| crystal | case | theory | length of the new Ti-N bond in the product [Å] |
|---|---|---|---|
| β-Si3N4(0001) with 6.0 NH2 and 6.0 NH per nm² | reaction Hf-N-H* + TiCl4 → Hf-N-TiCl3* + HCl (next cycle's ligand exchange; following N-H* + HfCl4 → N-HfCl3* + HCl and then N-HfCl3* + NH3 → N-HfCl2(NH2)* + HCl and then N-HfCl2(NH2)* + NH3 → N-HfCl(NH2)2* + HCl and then N-HfCl(NH2)2* + NH3 → N-Hf(NH2)3* + HCl; the grafted Hf is bonded to one N and two NH2 of the surface), 1.50 nm² cell | r2SCAN+rVV10 | 1.85 |